Sc₂Pt₂Ga in Immm
functional: MACE-MPA-0 (machine-learned potential)
compression modulus: 125 GPa

PtAg3 in I4/mmm
functional: EAM (force field)
compression modulus: 146 GPa

CaIrAl3Ga3 in P4mm
functional: SevenNet-0 (machine-learned potential)
compression modulus: 79 GPa

Sc₆Pd₄CuAg in I4/mmm
functional: PET-MAD-S 1.6 (machine-learned potential)
compression modulus: 94 GPa

TiTaCo₂Al₂Ni₂ in Cm
functional: EAM (force field)
remark: doubtful: it relaxed to a cell whose proportions differ from the given one's by over 8%
compression modulus: 130 GPa

TaCl3Br in C2/m
functional: r2SCAN+D3(BJ)
compression modulus: 18 GPa

CdInGaSiAs₄ in I4̄
functional: GGA-PBEsol
compression modulus: 64 GPa

Fe₅Co₃Pd₂ in C2/m
functional: MACE-MPA-0 (machine-learned potential)
compression modulus: 169 GPa

K₄PdAs₂ in R3̄m
functional: PET-OMAD-S (machine-learned potential)
compression modulus: 17 GPa

Ru₂Ir₃Co₂ in C2/m
functional: GGA-PBEsol
compression modulus: 310 GPa

Sc4TlIn3Se8 in R-3m
functional: GGA-PBEsol
compression modulus: 48 GPa

Mg₆SnO₈ in Fm3̄m
functional: SevenNet-0 (machine-learned potential)
compression modulus: 128 GPa

ZrTi₂WN₂ in Amm2
functional: PET-OMAD-S (machine-learned potential)
compression modulus: 222 GPa

PbSn₃Te₂Se₂ in Cmmm
functional: WC
compression modulus: 52 GPa

LaRuCoB₂ in I4̄m2
functional: MACE-MPA-0 (machine-learned potential)
compression modulus: 98 GPa

CdInSbSe in R3m
functional: PET-OMat-S (machine-learned potential)
compression modulus: 37 GPa

ordered W₀.₈Mo₀.₂C in P6̄m2
functional: optB88-vdW
compression modulus: 376 GPa

Mg₄AsSe₂I in I4̄
functional: PET-OMat-S (machine-learned potential)
compression modulus: 36 GPa

Pd4Cu3Sn2 in C2/m
functional: GGA-PBEsol
compression modulus: 164 GPa

Fe₂Ir₃Zn in P4/mmm
functional: GGA-PBEsol
compression modulus: 261 GPa

Co₃Cu in Pmmn
functional: SevenNet-0 (machine-learned potential)
compression modulus: 167 GPa

MgZn3Se2S2 in Cmm2
functional: r²SCAN
compression modulus: 67 GPa

Ca₂WO₅ in C2
functional: SevenNet-0 (machine-learned potential)
remark: doubtful: it relaxed to a cell whose proportions differ from the given one's by over 8%
compression modulus: 87 GPa

KRbSn₂S₃ in R3̄m
functional: MACE-MPA-0 (machine-learned potential)
compression modulus: 18 GPa

SrAg₅In in I4̄m2
functional: GGA-PBEsol
compression modulus: 78 GPa

Nb₄VGa₃ in I4/mcm
functional: GGA-PBEsol
compression modulus: 181 GPa

KAgC₂ in P4/mmm
functional: MACE-MPA-0 (machine-learned potential)
compression modulus: 38 GPa

Sc₃PtGa₅ in P6̄2m
functional: GGA-PBEsol
compression modulus: 111 GPa

HfZr₂Zn₃ in P4/mmm
functional: GGA-PBEsol
compression modulus: 122 GPa

TiNbSb in P4/nmm
functional: GGA-PBEsol
compression modulus: 148 GPa

YHfNi2Al4 in Amm2
functional: PET-OMat-S (machine-learned potential)
compression modulus: 109 GPa

Mg2CrFeAl2O8 in Imm2
functional: r²SCAN
remark: not the ground state
compression modulus: 192 GPa